Ca$_2$GaGe in Amm2 by HSE06 (remark: doubtful: it includes the strain energy of another functional's geometry) → E$_f$ -0.6 eV/atom
Rb$_2$InBiCl$_6$ in R3 by r²SCAN+SOC (remark: doubtful: it includes the strain energy of another functional's geometry) → E$_f$ -1.5 eV/atom
K$_2$Cs$_2$SSe in P4mm by HSE06 → E$_f$ -1.0 eV/atom
Mo2MnS2Se4 in P3m1 by HSE06 (remark: not the ground state; doubtful: it includes the strain energy of another functional's geometry) → E$_f$ -0.6 eV/atom